{"formula": "gas-phase dissociative ionization e⁻ + SnF4(OMe2) → SnF4⁺ + Me2O + 2 e⁻", "xc": "ωB97M-V//ωB97X-D3(BJ)", "remark": "not checked against measurements", "E_th (thermochemical, 0 K) [eV]": 14.94}
{"formula": "dissociative attachment of a free electron to GaCl2(NC4H8) (gas phase, products GaCl(NC4H8)⁻ and Cl)", "case": "ligand: pyrrolidino", "xc": "PBE0-D3(BJ)//ωB97X-D3(BJ)", "remark": "not checked against measurements", "E_th (thermochemical, 0 K) [eV]": 2.01}
{"formula": "gas-phase dissociative ionization e⁻ + SeMe(SMe) → SeMe + SMe⁺ + 2 e⁻", "xc": "PBE0-D3(BJ)//ωB97X-D3(BJ)", "remark": "not checked against measurements", "E_th (thermochemical, 0 K) [eV]": 11.51}
{"formula": "gas-phase dissociative ionization e⁻ + VO(OiPr) → V(OiPr) + O⁺ + 2 e⁻", "xc": "r2SCAN-D4//ωB97X-D3(BJ)", "remark": "not checked against measurements", "E_th (thermochemical, 0 K) [eV]": 20.15}
{"formula": "the gas-phase dissociative ionization e⁻ + InCl2(StBu) → InCl2 + StBu⁺ (rearranged) + 2 e⁻", "xc": "PBE0-D3(BJ)//ωB97X-D3(BJ)", "remark": "not checked against measurements", "E_th (thermochemical, 0 K) [eV]": 9.14}
{"formula": "electron-induced dipolar dissociation of gaseous SnH2(OH)2 into SnH2(OH)⁺ and OH⁻", "xc": "PBE0-D3(BJ)//ωB97X-D3(BJ)", "remark": "not checked against measurements", "E_th (thermochemical, 0 K) [eV]": 9.71}
{"formula": "gas-phase dissociative ionization e⁻ + 2-C5F8 → CF3CF2CCCF2 + F⁺ + 2 e⁻", "case": "parent molecule: octafluoro-2-pentyne", "xc": "ωB97M-V//ωB97X-D3(BJ)", "E_th (thermochemical, 0 K) [eV]": 22.30}
{"formula": "the gas-phase dissociative electron attachment e⁻ + GaH(NMe3) → GaH⁻ + NMe3", "xc": "CCSD(T)//ωB97X-D3(BJ)", "remark": "not checked against measurements", "E_th (thermochemical, 0 K) [eV]": 0.51}